First-principles data

* Ti5Pd (Cmmm): DFT-HSE06 density of states within about 0.2 eV of the Fermi level 0.811 states/eV per atom
* IrTiSi (P6̄2m): DFT-HSE06 computed band gap 0.00 eV
* chalcopyrite CuBSe₂ (I4̄2d): PET-OMAD-S (machine-learned potential) shear modulus (Hill average) 49.50 GPa, Young's modulus (Hill average) 126.7 GPa, elastic constant C11 146.3 GPa, elastic constant C12 74.31 GPa, elastic constant C13 73.28 GPa, elastic constant C33 130.8 GPa
* Sr2PbS3 (P-3m1): PET-OMat-S (machine-learned potential) lowest optical phonon at the zone centre (negative if imaginary) 44.16 cm⁻¹
* In₂ZnY (C2/m): DFT (LDA) density of states within about 0.4 eV of the Fermi level 0.373 states/eV per atom
* Gd₂B (R3̄m): SevenNet-l3i5 (machine-learned potential) (remark: without LO-TO splitting) highest zone-center phonon 313 cm⁻¹
* Al₄Ir₅Ge (P4/mmm), +2% uniaxial strain along [110]: DFT-PBEsol volume 13.7 Å³ per atom
* wurtzite zinc oxide, -2.4% biaxial strain in the (10-10) plane: DFT (LDA) computed smallest direct gap 0.728 eV; vs measured: unstrained ZnO (wurtzite, P63mc): band gap = 3.37 eV (bulk)
* SnMgCuAgTe₄ (I4̄), +2% uniaxial strain along [001]: DFT-HSE06 volume 32.0 Å³ per atom
* Nb₂Hf₂CN₃ (Pmm2): DFT-r2SCAN volume 11.4 Å³ per atom
* BiCu₂Hg (Pmmn): PET-OMat-S (machine-learned potential) volume 20.4 Å³ per atom
* Rb3AuBr2 (Immm): HISS+SOC computed band gap 3.84 eV